CoAg3Zn4 (P4/mmm), (110) surface, 6.0 Å film by PBEsol → calculated E$_{g}$ 0.00 eV
Sc$_{6}$Te$_{2}$Se (No. 12), (010) surface, 3.8 Å thick film by HSE06 (remark: doubtful) → calculated E$_{g}$ 0.22 eV
Sc3Au2Ga4 (C2/m), (001) surface, 14.6 Å film by HSE12s → calculated E$_{g}$ 0.00 eV
AlGa$_{2}$N$_{2}$P (No. 44), (100) surface, 6.8 Å thick film by HSE06 → calculated E$_{g}$ 2.79 eV
Zr$_{3}$Pb$_{2}$BaO$_{9}$ (No. 5) by r2SCANh → calculated E$_{g}$ 4.79 eV
UKF$_{6}$ (No. 148), (11$\bar{2}$0) surface, 7.7 Å thick film by HSE06 → calculated E$_{g}$ 4.32 eV
Ir$_{2}$SrAs$_{2}$ (No. 139), (100) surface, 6.1 Å thick film by TM → calculated E$_{g}$ 0.00 eV
ZnCa$_{3}$ (No. 62), (100) surface, 7.9 Å thick film by N12 → calculated E$_{g}$ 0.00 eV
PbSnS2 (P21/c), sheet, 1 layer by evGW0@PBEsol → calculated E$_{g}$ 2.70 eV [lab value: bulk PbSnS2 (Pnma): optical gap = 1.05 eV]
HgZnSeTe (Pmn21) by r2SCAN+SOC (remark: doubtful: the gap is so narrow that the bands may be crossed or inverted) → calculated E$_{g}$ 0.03 eV
Ti2ZnN (Cmcm), (001) surface, 8.3 Å film by PBEsol → calculated E$_{g}$ 0.00 eV
Ag$_{2}$GeTe$_{3}$ (No. 36), (010) surface, 3.8 Å thick film by PBEsol+D3(BJ) → calculated E$_{g}$ 1.11 eV [lab value: bulk Ag2GeTe3 (phase not stated): band gap = 0.25 eV (electrical)]